Computed values

electron-induced dipolar dissociation of gaseous SiH(NSi₂H₆) into H⁻ and Si(NSi₂H₆)⁺ | ωB97M-V//ωB97X-D3(BJ) (remark: not checked against measurements) | 0 K thermochemical limit for the reaction 8.63 eV
the reaction PtCl(CO)* → PtCl* + CO* on Si-terminated PtSi(011) (axes b < a < c) | harmonic transition-state theory on rev-vdW-DF2 (remark: this method missed its lab check on barriers) | log10(k1/s⁻¹), forward step, T = 200 °C -1.1 | log10(k1/s⁻¹), forward step, T = 300 °C 1.3 | log10(k1/s⁻¹), forward step, T = 400 °C 3.1 | log10 of the reverse rate constant in s⁻¹ at 300 °C, per site at unit coverages 9.8
the (102)[010] symmetric tilt grain boundary in rutile SnO2 | DFT-PBEsol (remark: not checked against measurements) | work of separation of the interface 2.33 J/m²
dissociation of adsorbed cyclo[CH(CH₃)CH₂CH₂CH₂CH₂] into cyclo[C(CH₃)CH₂CH₂CH₂CH₂]* and H* on Ir(111) | RPBE//rev-vdW-DF2 (remark: not checked against measurements) | reaction energy at infinite separation of the adsorbed species 0.51 eV
YAG (Y3Al5O12) (space group Ia-3d), Zn on Y's site, with the pure elements as reservoirs | rev-vdW-DF2 with HSE06 band edges (remark: not checked against measurements) | defect formation energy at mid-gap 6.92 eV | favored charge state for the Fermi level at the gap center -1 e
the reaction Sc(C2H4)I2* → ScI2* + C2H4* on Al/Sc-terminated Al3Sc(111) | optB88-vdW//rev-vdW-DF2 (remark: the same calculation in rev-vdW-DF2 missed its lab check) | ETS − EIS, with the adsorbed reactant as initial state 0.48 eV
Ti-alloyed polar Pca2₁ Hf₀.₅Zr₀.₅O₂ with Ti on 6.25% of cation sites, (001)-oriented film at 0% epitaxial strain, biaxial, one Hf₁₅Zr₁₅Ti₂O₆₄ special quasirandom structure, uniform switching through the t-phase | HSE06 on r2SCAN+rVV10 geometries (remark: not checked against measurements) | energy barrier for polarization reversal 55.2 meV per formula unit
a-InGaZnO₄ (6.9 OH/nm²), surface O atom (bonded to 2 H and Zn; donating an H bond to Cl, donating 2 H bonds to O; 0.2 Å below the adsorbate-free surface's top heavy atom) beside reacted ClF3 (split into ClF2O (with O from the slab, on In) and F (on In)), surface concentration Γ = 0.86 nm⁻² | r2SCAN+rVV10 (remark: one small patch, and a learned potential made the glass; the surface is metastable, as it has a lower form; other products may be lower) | shortest O–H bond 0.99 Å | O-H bond length (max) 1.03 Å | interatomic distance between bonded O and Zn atoms 2.03 Å | H···O length of the shortest donated hydrogen bond 1.51 Å | H···acceptor distance of the hydrogen bond donated to Cl 2.46 Å
Ga vacancy near the interface of Al2O3 on GaN(0001), 6.1 Å into the GaN from interface 1, the Ga face, (0001), of GaN against Al2O3, at a site bonded to 4 N, Fermi level at the VBM of GaN, against α-Ga | DFT-HSE06 (remark: one site in one model; the defect moves or rebonds away from this site; not converged with the cell's size; a hybrid's energy for a metal is a doubtful reference; not checked against measurements) | ΔEf, charge state +4 4.56 eV | ΔEf, charge state +3 4.83 eV | ΔEf, charge state +2 5.82 eV
amorphous In-Ga-Zn-O (In:Ga:Zn = 2:2:1), O atom (bonded to 2 In and 1 Ga; 3.11 Å from the defect) at interstitial H (charge -1; as a hydroxyl; nearest metals In at 2.6 Å, In at 2.6 Å, In at 2.8 Å, Zn at 3.1 Å and In at 3.2 Å) | DFT-r2SCAN (remark: such values missed their lab check; a learned potential made the glass; metals trap two of the electrons, and in HSE06 such forms are almost never as stable as charge +1; includes a lasting rearrangement of the glass) | ¹⁷O C_Q 3.49 MHz | EFG asymmetry parameter η 0.53
non-crystalline In-Ga oxide of metal composition In:Ga = 1:1, O atom (of a hydroxyl; neighbours Ga at 1.87 Å (which has 4 O), Ga at 2.22 Å (4 O), In at 2.36 Å (6 O); H at 0.987 Å; 0.99 Å from the defect) at interstitial H (charge -1; as a hydroxyl; nearest metals Ga at 2.4 Å, Ga at 2.5 Å, In at 2.7 Å, In at 2.7 Å and Ga at 2.7 Å) | DFT-r2SCAN (remark: not checked against measurements; a learned potential made the glass; metals trap two of the electrons, and in HSE06 such forms are almost never as stable as charge +1; includes a lasting rearrangement of the glass; without the cell's charged background, about 0.2 eV higher per unit of positive charge; with the core hole its sign may differ) | initial-state O 1s core-level binding energy shift relative to the O average in the defect-free film 1.07 eV | defect-induced initial-state shift in the O 1s binding energy of the same atom 0.53 eV
α-cristobalite SiO₂(101) surface with 4.9 single silanols/nm², etch step (*O)3SnF + HCl(g) → (*O)2SnClF···*OH (HCl adding across the Sn-O back bond; Sn in place of the reacting Si atom), 1.63 nm² supercell | r2SCAN+rVV10 (remark: charges from the smooth valence density) | total Bader charge of the gas-derived atoms at the transition state 0.03 e | total Bader charge of the gas-derived atoms in the adsorbed product state 0.15 e
clean GaN(0001)-2×2 with Ga adatoms, neutral Sn atom on Ga's site, 1.05 nm² cell | HSE06-D3(BJ)//r2SCAN+rVV10 (remark: r2SCAN+rVV10 missed its lab check; includes a rearrangement of the surface; the polar slab has an unscreened field) | segregation energy from the fifth atomic layer to an adatom's place (negative if favourable) -3.35 eV
gas-phase dipolar dissociation e⁻ + SiI → Si⁺ + I⁻ + e⁻ | PBE0-D3(BJ)//ωB97X-D3(BJ) (remark: not checked against measurements) | 0 K thermochemical limit for the reaction 8.36 eV
thermal ALD of Rh on Rh(111) from Rh(C2H4)2(acac), then chd, doses: 10 Pa for 2 s then 100 Pa for 10 s, with 5 s purges, acac: acetylacetonate, chd: 1,3-cyclohexadiene | a mean-field microkinetic model on optB88-vdW//rev-vdW-DF2 (worse than guessing on published processes) (remark: this model missed its lab check; the model has no sink for the precursor's carbon, so any that stays limits growth; self-limited growth, with solid C favoured) | net growth per cycle (GPC) of Rh at 200 °C 0.35 atoms/nm²
In-substituted Al₀.₈₃Sc₀.₁₇N in the zinc blende structure, with an In cation site fraction of 16.7%, unstressed, disorder represented by a single Al₃₂Sc₈In₈N₄₈ quasirandom cell | r2SCAN+rVV10 (remark: the same calculation in HSE06 missed its lab check) | calculated bandgap energy (counting any defect levels) 3.16 eV